Within vdW-DF2, SiH(NMe2)3 adsorbed on Ru(0001), with a quarter layer of O in hcp hollows (2×2) (coverage 0.99 per nm², intact) (remark: at best metastable, as a reacted form is lower in r2SCAN+rVV10) is found to have a shortest bond from adsorbate H to surface Ru of 1.95 Å.